Compound; Symmetry; System; Theory; Remark; Result
Cu; Fm-3m; Si-S pair (Si on Cu's site and S on Cu's site), 108-site supercell, 5.24 Å apart, on lattice sites 5.05 Å apart, sharing 1 host neighbour; PBEsol on rescaled r2SCAN geometries; the same calculation in r2SCAN missed its lab check on indium's pairs in Cu and Ag; binding energy (positive if they attract) -0.017 eV
Al (aluminium); Fm-3m, cubic; interstitial N paired with Si substituting for Al, 108-site supercell, pair distance 1.78 Å, no shared host neighbors, N coordinated to 3 Al; RPBE on rescaled r2SCAN geometries; "not checked against measurements; takes r2SCAN's k-mesh correction, which is too large for this functional"; binding energy (positive if they attract) -0.114 eV
single Sn adatom on suspended monolayer 1H (trigonal prismatic) MoS2 with one Mo site occupied by Nb; -; -; rev-vdW-DF2 on r2SCAN+rVV10 geometries; the same calculation in r2SCAN+rVV10 missed its lab check; "binding energy (at its deepest site, against the free atom, positive if bound) 2.67 eV; energy relative to the free atom (at the transition state for passing through) 4.08 eV; energy relative to an adatom on the pristine sheet (at its deepest site) -1.46 eV; energy relative to an adatom on the pristine sheet (at the transition state for passing through) 5.29 eV"
one Pt atom on free-standing graphene with a Stone-Wales defect; -; -; RPBE on r2SCAN+rVV10 geometries; the same calculation in r2SCAN+rVV10 missed its lab check; "binding energy (at its deepest site, against the free atom, positive if bound) 1.78 eV; energy relative to the free atom (at the transition state for passing through) 2.36 eV; energy relative to an adatom on the pristine sheet (at its deepest site) -0.69 eV; energy relative to an adatom on the pristine sheet (at the transition state for passing through) 3.45 eV"
one W atom on suspended single-layer 1H-MoSe2 with a vacancy cluster of one Mo plus its six nearest-neighbour Se atoms; -; -; r2SCAN+rVV10; "this method missed its lab check; the empty opening is metastable"; "binding energy (at its deepest site, against the free atom, positive if bound) 8.87 eV; energy relative to the free atom (at the transition state for passing through) -7.65 eV; energy relative to bulk W (at its deepest site) -0.51 eV; energy relative to bulk W (at the transition state for passing through) 0.71 eV; energy relative to an adatom on the pristine sheet (at its deepest site) -7.28 eV; energy relative to an adatom on the pristine sheet (at the transition state for passing through) -6.06 eV"
lone Cr atom on free-standing graphene with a triangular tetravacancy (central C and its three neighbours missing) singly H-terminated at its 6 rim sites; -; -; RPBE on r2SCAN+rVV10 geometries; the same calculation in r2SCAN+rVV10 missed its lab check; "binding energy (at its deepest site, against the free atom, positive if bound) 0.99 eV; energy relative to an adatom on the pristine sheet (at its deepest site) -1.04 eV"
single Cu atom on freestanding monolayer 1H-MoS2 with a V_Mo defect; -; -; r2SCAN+rVV10; this method missed its lab check; "binding energy (at its deepest site, against the free atom, positive if bound) 5.66 eV; energy relative to bulk Cu (at its deepest site) -1.52 eV; energy relative to an adatom on the pristine sheet (at its deepest site) -3.88 eV"
one Re atom on free-standing monolayer 1H-MoS2 with two S vacancies, one in each face and as close as they can be; -; -; rev-vdW-DF2 on r2SCAN+rVV10 geometries; "the same calculation in r2SCAN+rVV10 missed its lab check; a second code binds it more weakly"; "binding energy (at its deepest site, against the free atom, positive if bound) 4.66 eV; energy relative to the free atom (at the transition state for passing through) -2.44 eV"
one Ag atom on suspended single-layer 1H-WS2 with a vacancy cluster of one W plus its six nearest-neighbour S atoms; -; -; rev-vdW-DF2 on r2SCAN+rVV10 geometries; "the same calculation in r2SCAN+rVV10 missed its lab check; the empty opening is metastable"; "binding energy (at its deepest site, against the free atom, positive if bound) 4.57 eV; energy relative to an adatom on the pristine sheet (at its deepest site) -3.99 eV"
Ir (iridium); Fm-3m, cubic; N-O pair, with N interstitial and O substituting off-center for Ir,, 108-site cell, pair separation 2.36 Å, no common host neighbours, N with 3 and O with 3 Ir neighbours; DFT-r2SCAN; "not checked against measurements; may include binding to the vacancy beside O; the interaction reaches far, so further shells and periodic images may matter"; binding energy (positive if they attract) 0.812 eV
one Mg atom on free-standing monolayer h-BN with a single N vacancy; -; -; r2SCAN+rVV10; this method missed its lab check; "binding energy (at its deepest site, against the free atom, positive if bound) 0.66 eV; energy relative to the free atom (at the transition state for passing through) 2.43 eV; energy relative to bulk Mg (at its deepest site) 1.16 eV; energy relative to bulk Mg (at the transition state for passing through) 4.24 eV; energy relative to an adatom on the pristine sheet (at its deepest site) -0.52 eV; energy relative to an adatom on the pristine sheet (at the transition state for passing through) 2.57 eV"
one Re atom on free-standing pristine monolayer 1T-TiS2; -; -; r2SCAN+rVV10; "this method missed its lab check; a second code binds it more weakly"; "binding energy (at its deepest site, against the free atom, positive if bound) 5.82 eV; energy relative to the free atom (at the transition state for passing through) -3.99 eV"